First-principles data

monoclinic In3Al2AsSb4 [C2] by DFT (r2SCAN) → average volume per atom 31.2 A^3/atom
triclinic Cu2InAlS3Se [P1] by PET-OMat-S (machine-learned potential) → average volume per atom 21.0 A^3/atom